Computed values

formula & symmetry & case & method & remark & energy relative to the P63/mmc phase [meV/atom] \\
\hline
hexagonal BaO & P6$_{3}$/m & - & LDA & - & 179.8 \\
cubic MgO & Pm$\bar{3}$m & - & rigid-ion Morse (force field) & - & 418.8 \\
orthorhombic SnCu & Cmcm & - & PET-OMat-S (machine-learned potential) & - & 42.26 \\
w-BN & - & - & rVV10 & - & 113.5 \\
orthorhombic Hf$_{2}$N$_{2}$S & Immm & - & WC & doubtful: it includes the strain energy of another functional's geometry & 72.18 \\
L12 Ti3Al & Pm-3m & - & MEAM (force field) & - & 43.12 \\
orthorhombic MoRu$_{3}$ & Pmmn & - & MS-PBEl & doubtful: it includes the strain energy of another functional's geometry & 19.98 \\
hexagonal SrPtAs & P$\bar{6}$m2 & - & OFR2 & doubtful: it includes the strain energy of another functional's geometry & -4.55 \\
RhAl3 & Pmmn & - & LDA & doubtful: it includes the strain energy of another functional's geometry & 71.20 \\
hexagonal ZrAs & P6$_{3}$/mmc & started as NiAs type & HSE06 & doubtful: it includes the strain energy of another functional's geometry & 75.29 \\
rhombohedral Ti$_{2}$CAs & R$\bar{3}$m & - & HSE03 & doubtful: it includes the strain energy of another functional's geometry & 100.0 \\
cubic LaAl$_{3}$ & Pm$\bar{3}$m & - & MS2 & doubtful: it includes the strain energy of another functional's geometry & 144.9 \\
rhombohedral AuSn & R$\bar{3}$m & - & LDA & doubtful: it includes the strain energy of another functional's geometry & 61.42 \\
rhombohedral Hf$_{2}$CS & R$\bar{3}$m & - & OFR2 & doubtful: it includes the strain energy of another functional's geometry & 90.33 \\
cubic WRu$_{3}$ & Pm$\bar{3}$m & - & TM & doubtful: it includes the strain energy of another functional's geometry & 38.91 \\
hexagonal NbAuAl & P$\bar{6}$m2 & - & HISS & doubtful: it includes the strain energy of another functional's geometry & 38.80 \\
Rh3Sn & I4/mmm & - & vdW-DF3-opt2 & doubtful: it includes the strain energy of another functional's geometry & 3.56 \\
hexagonal ScSe & P6$_{3}$mc & - & HSE06 & doubtful: it includes the strain energy of another functional's geometry & 471.3 \\
hexagonal GaSe & P6$_{3}$/mmc & started as NiAs type & LDA & doubtful: it includes the strain energy of another functional's geometry & 157.2 \\
orthorhombic MgCN$_{2}$ & Pnma & - & PBEsol & - & 26.85 \\
tetragonal NbRu$_{3}$ & I4/mmm & - & MS0 & doubtful: it includes the strain energy of another functional's geometry & 45.37 \\